DFT (LDA) predicts that Mo8Co (No. 139) has a density of electronic states g(E) within roughly 0.2 eV on either side of the Fermi level of 0.966 states/eV per atom, a near-E_F spin polarization of -2.39 % and a maximum spin magnetic moment on a single atom of 1.428 Bohr magnetons.

DFT-PBEsol gives gamma-molybdenum monocarbide a density of electronic states g(E) within roughly 0.2 eV on either side of the Fermi level of 0.211 states/eV per atom, a mean carrier speed at the Fermi energy of 5.699 10⁵ m/s, a G_H of 254.5 GPa, a modulus of elasticity (Hill average) of 622.0 GPa, an elastic tensor component C11 of 650.4 GPa and an elastic tensor component C12 of 231.1 GPa.

DFT (r2SCAN) predicts that Zr3Ru3GeSi2 (No. 189) has a density of electronic states g(E) within roughly 0.2 eV on either side of the Fermi level of 0.446 states/eV per atom.

hybrid DFT (HSE06) gives Hf3B2 (P4/mbm) (on the lattice of Ta3B2) a density of electronic states g(E) within roughly 0.2 eV on either side of the Fermi level of 0.627 states/eV per atom, a G_H of 145.5 GPa, a modulus of elasticity (Hill average) of 372.5 GPa, an elastic tensor component C11 of 474.4 GPa, an elastic tensor component C12 of 176.1 GPa and an elastic tensor component C13 of 210.6 GPa.

mBEEF predicts that HfZr3CN2 (No. 44) has a density of electronic states g(E) within roughly 0.2 eV on either side of the Fermi level of 0.585 states/eV per atom.

DFT (r2SCAN) gives V3WS6 (No. 146) (using the Nb3WS6 cell parameters) a density of electronic states g(E) within roughly 0.2 eV on either side of the Fermi level of 0.563 states/eV per atom, a near-E_F spin polarization of 24.86 % and a maximum spin magnetic moment on a single atom of 1.721 Bohr magnetons.

DFT (r2SCAN) gives Pd3Fe2Co (No. 8) a density of electronic states g(E) within roughly 0.2 eV on either side of the Fermi level of 0.670 states/eV per atom, a near-E_F spin polarization of -61.40 % and a maximum spin magnetic moment on a single atom of 3.143 Bohr magnetons.

WC predicts that WPt5 (No. 123) has a density of electronic states g(E) within roughly 0.2 eV on either side of the Fermi level of 1.225 states/eV per atom.

hybrid DFT (HSE06) predicts that Zr6Ge2N (No. 162) (+1% isotropic strain within the (11-20) plane) has a density of electronic states g(E) within roughly 0.2 eV on either side of the Fermi level of 0.583 states/eV per atom, a strain energy of 1.580 meV/atom and a ⟨σ_∥⟩ (tension positive) of 1.347 GPa.

DFT (r2SCAN) gives AuHg4 (No. 87) a density of electronic states g(E) within roughly 0.2 eV on either side of the Fermi level of 0.300 states/eV per atom, an elastic tensor component C11 of 45.90 GPa, an elastic tensor component C12 of 44.17 GPa, an elastic tensor component C13 of 19.82 GPa, an elastic tensor component C33 of 31.33 GPa and an elastic tensor component C44 of -6.56 GPa.

DFT-PBEsol gives Au2CuBi (No. 225) a density of electronic states g(E) within roughly 0.2 eV on either side of the Fermi level of 0.496 states/eV per atom and a mean carrier speed at the Fermi energy of 8.243 10⁵ m/s.

DFT-PBEsol gives ZrIrNiSn (No. 160) (uniaxially strained by -1.2% along [11-20]) a density of electronic states g(E) within roughly 0.2 eV on either side of the Fermi level of 0.685 states/eV per atom, a mean carrier speed at the Fermi energy of 3.456 10⁵ m/s, a strain energy of -2.092 meV/atom and a uniaxial tensile stress (negative in compression) of -0.147 GPa.

DFT (r2SCAN) predicts that Sc2MnCuSi4 (No. 38) has a density of electronic states g(E) within roughly 0.2 eV on either side of the Fermi level of 0.417 states/eV per atom, a near-E_F spin polarization of -18.80 % and a maximum spin magnetic moment on a single atom of 2.293 Bohr magnetons.

In the lab, FePd3 (Cu3Au (L1_2) type, ordered, Pm-3m) at ambient pressure shows an ordered moment of 3 μB (for Fe, extrapolated to 0 K, neutron diffraction and magnetization). DFT (r2SCAN) gives L12 FePd3 (at 5 GPa) a density of electronic states g(E) within roughly 0.2 eV on either side of the Fermi level of 0.537 states/eV per atom, a near-E_F spin polarization of -49.65 % and a maximum spin magnetic moment on a single atom of 3.554 Bohr magnetons.

DFT (r2SCAN) predicts that Co2Ni2GeSi (No. 99) (using the Pt2Ni2GeSi cell parameters) has a density of electronic states g(E) within roughly 0.2 eV on either side of the Fermi level of 0.281 states/eV per atom, a near-E_F spin polarization of -15.30 %, a G_H of 45.60 GPa, a modulus of elasticity (Hill average) of 118.6 GPa, an elastic tensor component C11 of 125.7 GPa and an elastic tensor component C12 of 74.65 GPa.

HSE06+D3(BJ) predicts that SbP5 (No. 8) (-3% isotropic strain within the (001) plane) has a density of electronic states g(E) within roughly 0.2 eV on either side of the Fermi level of 0.061 states/eV per atom.

DFT (r2SCAN) predicts that Y2Ga2Sn2N (No. 139) (using the Y2Ga2Ge2N cell parameters) has a density of electronic states g(E) within roughly 0.2 eV on either side of the Fermi level of 0.369 states/eV per atom.

DFT (LDA) predicts that Ta3Mo4 (No. 160) has a density of electronic states g(E) within roughly 0.2 eV on either side of the Fermi level of 0.524 states/eV per atom.

TM predicts that LaCoPb (No. 129) has a density of electronic states g(E) within roughly 0.2 eV on either side of the Fermi level of 0.741 states/eV per atom, a near-E_F spin polarization of -16.18 % and a maximum spin magnetic moment on a single atom of 1.388 Bohr magnetons.

hybrid DFT (HSE06) predicts that Ru4Ni5Pt (No. 38) has a density of electronic states g(E) within roughly 0.2 eV on either side of the Fermi level of 0.799 states/eV per atom.

DFT-PBEsol gives Ni3CuAl6 (No. 156) a density of electronic states g(E) within roughly 0.2 eV on either side of the Fermi level of 0.236 states/eV per atom.

hybrid DFT (HSE06) predicts that Nb3Zr2W3 (No. 71) has a density of electronic states g(E) within roughly 0.2 eV on either side of the Fermi level of 0.770 states/eV per atom.

rSCAN predicts that Zr2CrAg (P4/mmm) has a density of electronic states g(E) within roughly 0.2 eV on either side of the Fermi level of 0.956 states/eV per atom and a mean carrier speed at the Fermi energy of 3.153 10⁵ m/s.

DFT-PBEsol predicts that Zr3NiO (No. 63) ((010) in-plane biaxial strain of +2.25%, no out-of-plane cell relaxation) (remark: doubtful: the average over energy may be far from the value at the Fermi level itself, and can even change the other way) has a density of electronic states g(E) within roughly 0.2 eV on either side of the Fermi level of 0.691 states/eV per atom.